First-principles data

Crystal & Space group & Case & Theory & Remark & Result \\
\hline
wolframite-type GaTaO$_4$(010) & - & 5.6 Å film & PBEsol & doubtful: the cells may differ in a second way, such as a distortion that only some of them made, so their differences needn't come from the stated change & ionization energy 7.47 eV \\
Zr$_3$Ga$_3$Al & C2/m & - & MS-B86bl & doubtful: it includes the strain energy of another functional's geometry & formation enthalpy -0.66 eV per atom \\
chalcopyrite CuInSe$_2$ & I$\bar{4}$2d & Fe$_{\mathrm{Cu}}$, 25% Fe & r²SCAN+rVV10 & - & net magnetic moment of the simulation cell (spin only) 3.042 Bohr magnetons; max. atomic spin moment m$_s$ 2.901 Bohr magnetons \\
Ge$_8$S$_3$Se$_4$Te & Pm & neutral V$_{\mathrm{S}}$ (site 2 of 3), 32-atom cell & r²SCAN+rVV10 & - & mean radial shift ⟨Δr⟩ of the defect's first neighbours (negative if inward) -0.106 Å; largest atomic shift in the host crystal 0.922 Å \\